compound & system & theory & remark & result \\
\hline
reaction Ti(N(CH3)2)3(Cp)* → Ti(N(CH3)2)2(Cp)* + N(CH3)2* on Si-terminated C54-TiSi2(111) precovered with 8.8 Si per nm² & lateral cell area: 1.82 nm² & RPBE//rev-vdW-DF2 & the surface itself rearranges; the search may have missed a lower arrangement of the layer & transition-state energy referenced to the vapor-phase reactant 1.00 eV; transition-state energy relative to that on the clean surface, both referenced to the gas phase -0.12 eV \\
reaction MoCp2Cl2* → Mo(cyclo[CCHCHCHCH])CpCl2* + H* on Mo(110) precovered with 9.1 CO per nm² & lateral cell area: 1.75 nm² & RPBE//rev-vdW-DF2 & any barrier to entering the layer is left out & transition-state energy referenced to the vapor-phase reactant 2.33 eV \\
the reaction RhCp(CO)2* → Rh(cyclo[CCHCHCHCH])(CO)2* + H* on Rh(211) precovered with 1.7 (Cp) per nm² & 1.78 nm² cell & r2SCAN+rVV10//rev-vdW-DF2 & the same calculation in rev-vdW-DF2 missed its lab check on clean surfaces' barriers; the layer rearranges into a higher form than its reference, and a lower one may exist; the search may have missed a lower arrangement of the layer; the barrier may be too low, as DFT didn't follow the whole path; DFT didn't follow the whole path; the saddle is mainly another motion than the bond's breaking; the slab's lower magnetic state isn't used & transition-state energy referenced to the vapor-phase reactant -4.16 eV \\
HCOOH* → HCOO* + H* on acac-precovered Ir(211) (1.6 acac/nm²) & 1.82 nm² cell, acac: acetylacetonate & RPBE//rev-vdW-DF2 & the layer has a lower arrangement that the search missed; counts from the reactant's rearranged layer; the top may be too high, as its layer is in a higher form than the reactant's; the search may have missed a lower arrangement of the layer; any barrier to entering the layer is left out & transition-state energy referenced to the vapor-phase reactant -0.05 eV \\
reaction Co(EtCp)2* → Co(cyclo[C(CHCH3)CHCHCHCH])(EtCp)* + H* on Si-terminated CoSi2(111) precovered with 5.4 Cl per nm² & lateral cell area: 1.49 nm² & r2SCAN+rVV10//rev-vdW-DF2 & the same calculation in rev-vdW-DF2 missed its lab check on clean surfaces' barriers & transition-state energy referenced to the vapor-phase reactant -0.88 eV; transition-state energy relative to that on the clean surface, both referenced to the gas phase -0.27 eV \\
the reaction NH3* → NH2* + H* on Ru(0001) precovered with 1.3 hfac per nm² & 1.59 nm² cell, hfac: hexafluoroacetylacetonate & rev-vdW-DF2 & this method missed its lab check on clean surfaces' barriers; any barrier to entering the layer is left out & transition-state energy referenced to the vapor-phase reactant -0.09 eV \\
cleavage of SiHCl3* into SiCl3* + H* on a TaSi2(10-12) slab terminated by Si and pre-covered by 7.9 CH3 per nm² & lateral cell area: 1.53 nm² & rev-vdW-DF2 & this method missed its lab check on clean surfaces' barriers; the layer has a lower arrangement that the search missed; the surface itself rearranges; the barrier may be too low, as DFT didn't follow the whole path & transition-state energy referenced to the vapor-phase reactant 0.70 eV \\
surface reaction Al(N(CH3)2)2(Me-amd)(ads) → Al(N(CH3)2)(Me-amd)(ads) + N(CH3)2(ads) on Al/Ru-terminated RuAl(110) & Me-amd: N,N'-dimethylacetamidinate & RPBE//rev-vdW-DF2 & - & transition-state energy referenced to the vapor-phase reactant 0.62 eV \\